DFT results

Task: estimate the r2SCAN meta-GGA result for Hf3SiO8 (Immm).
Answer: hole mass (harmonic mean over directions) 1.714 m_e and energy of mixing from SiO2 and HfO2 in the P42/mnm structure 112.4 meV/atom

Task: estimate the PBE+D3 result for CaCdCl4 (C2/m) (remark: doubtful).
Answer: hole mass (harmonic mean over directions) 1.242 m_e

Q: What does DFT (PBE) give for LiY3S3Se2 (P-62m) (remark: doubtful)?
A: The hole mass (harmonic mean over directions) is 0.941 m_e.

Q: What does PBEsol+D3(BJ) give for Al4As3P (P-43m)?
A: The hole mass (harmonic mean over directions) is 0.264 m_e, the shear modulus (Hill average) is 41.07 GPa, the Young's modulus (Hill average) is 105.3 GPa, the highest zone-centre vibration of the computed cell is 410.1 cm⁻¹, the energy of mixing from AlP and AlAs in the F-43m structure is 4.589 meV/atom and the Poisson's ratio (Hill average) is 0.281.

Task: estimate the PBE+D3 result for In2AlGaS6 (R3).
Answer: hole mass (harmonic mean over directions) 0.667 m_e and energy of mixing from InGaS3 and InAlS3 in the R32 structure -0.896 meV/atom

Task: estimate the DFT (PBEsol) result for MgCdSn2Si4O12 (C2) (remark: doubtful).
Answer: hole mass (harmonic mean over directions) 1.397 m_e

Task: estimate the r2SCAN meta-GGA result for Cs3Mg3Br7Cl2 (C2/m).
Answer: hole mass (harmonic mean over directions) 1.338 m_e and energy of mixing from CsMgCl3 and CsMgBr3 in the R-3m structure 2.766 meV/atom

Task: estimate the r²SCAN+D3(BJ) result for a sheet of HfSSe (Cm) (1 layer) (remark: doubtful).
Answer: hole mass (harmonic mean over directions) 0.227 m_e

Q: What does DFT (PBE) give for MgZn5O6 (P31m)?
A: The hole mass (harmonic mean over directions) is 0.589 m_e, the shear modulus (Hill average) is 41.74 GPa, the Young's modulus (Hill average) is 112.8 GPa, the elastic constant C11 is 187.4 GPa and the elastic constant C12 is 105.0 GPa.

Task: estimate the DFT-LDA result for NaLi5Sb2 (P3m1).
Answer: hole mass (harmonic mean over directions) 0.447 m_e, shear modulus (Hill average) 23.47 GPa, Young's modulus (Hill average) 55.67 GPa, highest zone-centre vibration of the computed cell 410.4 cm⁻¹, energy of mixing from Na3Sb and Li3Sb in the P63/mmc structure 14.97 meV/atom and Poisson's ratio (Hill average) 0.186

Q: What does PW91 give for Mg6ZnCdO8 (Cm)?
A: The hole mass (harmonic mean over directions) is 1.112 m_e and the energy of mixing from Mg3ZnO4 and Mg3CdO4 in the Pm structure is 3.787 meV/atom.

Task: estimate the r²SCAN+rVV10 result for BiSbTe2Se (R3m).
Answer: hole mass (harmonic mean over directions) 0.069 m_e

Task: estimate the rVV10 result for Ti4PdPt3Sn4 (P-43m).
Answer: hole mass (harmonic mean over directions) 0.801 m_e

Q: What does mBJ give for SnGe2SiO8 (Pm)?
A: The hole mass (harmonic mean over directions) is 1.711 m_e.

Task: estimate the DFT (PBE) result for YNbO4 (P2/c).
Answer: hole mass (harmonic mean over directions) 1.780 m_e

Task: estimate the vdW-DF-cx result for a two-dimensional (2D) nanosheet of HfZrS4 (P2/m) (1 monolayer).
Answer: hole mass (harmonic mean over directions) 0.245 m_e

Q: What does DFT-LDA give for a two-dimensional (2D) nanosheet of SnHfO3 (R-3) (1 monolayer)?
A: The hole mass (harmonic mean over directions) is 1.536 m_e.

Task: estimate the DFT (PBE) result for LaYTa2O8 (P2).
Answer: hole mass (harmonic mean over directions) 2.296 m_e and energy of mixing from YTaO4 and LaTaO4 in the P2/c structure 11.11 meV/atom

Q: What does MS2 give for SnGe5N8 (Pm) (remark: doubtful)?
A: The hole mass (harmonic mean over directions) is 4.517 m_e.

Q: What does AM05 give for Ga3Al3AsP5 (Cm)?
A: The hole mass (harmonic mean over directions) is 0.268 m_e.

Q: What does r²SCAN+D3(BJ)-ATM give for Al5In2GaAs8 (I-4m2)?
A: The hole mass (harmonic mean over directions) is 0.225 m_e and the energy of mixing from InGa3As4 and Al3InAs4 in the P-43m structure is 1.076 meV/atom.

Q: What does r2SCAN meta-GGA give for In2B3AlAs6 (Cm)?
A: The hole mass (harmonic mean over directions) is 0.162 m_e.

Q: What does DFT-LDA give for Y4O4TeSe (Cmmm)?
A: The hole mass (harmonic mean over directions) is 0.477 m_e.

Q: What does DFT (PBE) give for Ba2TiPbO6 (P4mm) (remark: doubtful)?
A: The hole mass (harmonic mean over directions) is 1.254 m_e.

Q: What does r²SCAN+D3(BJ) give for SrZnOS (Cmcm)?
A: The hole mass (harmonic mean over directions) is 0.667 m_e, the shear modulus (Hill average) is 44.58 GPa and the Young's modulus (Hill average) is 112.1 GPa.

Task: estimate the r²SCAN+D3(BJ) result for MoW2S6 (Cm).
Answer: hole mass (harmonic mean over directions) 0.778 m_e

Q: What does DFT (PBE) give for InAlP2 (P3m1)?
A: The hole mass (harmonic mean over directions) is 0.292 m_e.

Task: estimate the DFT (PBE) result for WMoTe4 (Cm).
Answer: hole mass (harmonic mean over directions) 1.345 m_e

Task: estimate the BLYP result for Sr2HfZrS6 (I4/m) (remark: doubtful).
Answer: hole mass (harmonic mean over directions) 0.313 m_e

Task: estimate the vdW-DF2 result for Na2TaNbO6 (P4mm) (remark: doubtful).
Answer: hole mass (harmonic mean over directions) 1.673 m_e

Q: What does PBE+D3(BJ) give for a sheet of Hf2ZrTiS8 (C2/m) (2 layers)?
A: The hole mass (harmonic mean over directions) is 0.233 m_e.

Q: What does PW91 give for Sr3ZrHf2O9 (Cmmm) (remark: doubtful)?
A: The hole mass (harmonic mean over directions) is 1.266 m_e.